{"formula": "cadmium zinc selenide CdZnSe2", "sg": "P63mc", "case": "-1.5% equibiaxial strain in (0001)", "xc": "DFT-PBEsol", "harmonic mean of the directional hole effective masses [m_0]": 0.187, "strain energy [meV atom⁻¹]": 3.881, "half-trace of the in-plane stress tensor (compression negative) [GPa]": -1.514}
{"formula": "Be3ZnS2Se2", "sg": "R3m", "xc": "DFT-PBEsol", "harmonic mean of the directional hole effective masses [m_0]": 0.426}
{"formula": "potassium scandium titanium oxide KScTi2O6", "sg": "Fm-3m", "xc": "mBJ", "remark": "doubtful", "harmonic mean of the directional hole effective masses [m_0]": 1.144}
{"formula": "gallium indium aluminum nitride GaInAlN3", "sg": "Imm2", "xc": "DFT-PBEsol", "harmonic mean of the directional hole effective masses [m_0]": 0.553}